Simulation summary

ScB$_{2}$N$_{3}$ (Cm, monoclinic)
functional: PBE
mean distance from the Sc site to its first shell of neighbours: 2.094 Å

Sc$_{3}$AlO$_{6}$ (Cm, monoclinic)
functional: PBEsol
mean distance from the Sc site to its first shell of neighbours: 2.074 Å

Sc$_{2}$O$_{3}$ (scandium sesquioxide) (C2/m, monoclinic)
functional: PBE
mean distance from the Sc site to its first shell of neighbours: 2.085 Å

ScAlO$_{3}$ (scandium orthoaluminate) (Cm, monoclinic)
functional: r2SCAN
mean distance from the Sc site to its first shell of neighbours: 2.079 Å

Sc$_{3}$B$_{5}$As$_{8}$ (Pm, monoclinic)
functional: r2SCAN
mean distance from the Sc site to its first shell of neighbours: 2.666 Å

La2Sc2N3F3 (Pm)
functional: r2SCAN
mean distance from the Sc site to its first shell of neighbours: 2.379 Å